DFT results

HSE06+D3 run on orthorhombic bismuth trichloride in Cmcm, #63 finished: net magnetic moment = 0.0 μB per atom
r2SCAN+rVV10 run on CdZnO2 in I-42d finished: net magnetic moment = 0.0 μB per atom
DFT (r2SCAN) run on SrCdZnF6 in Cmc21 finished: net magnetic moment = 0.0 μB per atom
DFT (r2SCAN) run on hexagonal KNbO2 in P6_3/mmc, #194 finished: net magnetic moment = 0.0 μB per atom
DFT (PBE) run on cubic IrZn2Ga in F-43m, #216 finished: net magnetic moment = 0.0 μB per atom
DFT (r2SCAN) run on trigonal GdY2Zn3 in P-3m1, #164 finished: net magnetic moment = 1.4 μB per atom
DFT (r2SCAN) run on hexagonal BaPdZn in P6_3/mmc, #194 finished: net magnetic moment = 0.0 μB per atom
DFT (r2SCAN) run on hexagonal LaScCu4 in P6/mmm, #191 finished: net magnetic moment = 0.0 μB per atom
DFT (r2SCAN) run on orthorhombic LuRuGa in Pnma, #62 finished: net magnetic moment = 0.0 μB per atom
DFT (r2SCAN) run on orthorhombic potassium metasilicate in Cmcm, #63 finished: net magnetic moment = 0.0 μB per atom
r2SCAN+rVV10 run on tetragonal BaGa2SiTe6 in I422, #97 finished: net magnetic moment = 0.0 μB per atom
DFT (r2SCAN) run on hexagonal DyNiIn in P-62m, #189 (remark: 4f moments left out) finished: net magnetic moment = 0.0 μB per atom
DFT (r2SCAN) run on NbO in Pm-3m finished: net magnetic moment = 0.0 μB per atom
r2SCAN+rVV10 run on cubic Ba2BiScO6 in Fm-3m, #225 finished: net magnetic moment = 0.0 μB per atom
DFT (r2SCAN) run on TiCo2Ni in P4/mmm finished: net magnetic moment = 0.5 μB per atom
DFT (r2SCAN) run on NiAl in P213 finished: net magnetic moment = 0.0 μB per atom